crystal  system  method  remark  result
reaction Ru(tmm)(CO)2* → Ru(tmm)(CO)* + CO* on Ru(0001)  tmm: trimethylenemethane  harmonic transition-state theory on RPBE//rev-vdW-DF2  the barrier may be too low, as DFT didn't follow the whole path  200 °C forward rate constant, log10(k/s⁻¹) 9.1; 300 °C forward rate constant, log10(k/s⁻¹) 9.8; 400 °C forward rate constant, log10(k/s⁻¹) 10.4; log10(k$_{rev}$/s⁻¹) at 300 °C, per site at unit coverages 6.4
reaction Mo(CH2CHCH2)Cp(CO)2* + O* → Mo(cyclo[CCHCHCHCH])(CH2CHCH2)(CO)2* + OH* on Mo(110)  -  harmonic transition-state theory on optB88-vdW//rev-vdW-DF2  the same calculation in rev-vdW-DF2 missed its lab check on barriers  log10 of the site-normalized forward rate constant in s⁻¹ at unit coverages, 200 °C -4.4; log10 of the site-normalized forward rate constant in s⁻¹ at unit coverages, 300 °C -1.4; log10 of the site-normalized forward rate constant in s⁻¹ at unit coverages, 400 °C 0.6; log10(k$_{rev}$/s⁻¹) at 300 °C, per site at unit coverages 1.1